α-BeCl$_2$ (Ibam) (under biaxial strain of +2% in the (100) plane, other dimensions fixed) was studied in r2SCAN+D3(BJ), where its lowest ω$_{opt}$(Γ) (< 0 if imaginary) equals 71.57 cm-1. Within PBE, Ga$_3$AlSr$_4$Si$_4$H$_4$ (P3m1) (remark: doubtful: it includes the strain energy of another functional's geometry) is found to have an enthalpy of formation of -0.41 eV per atom.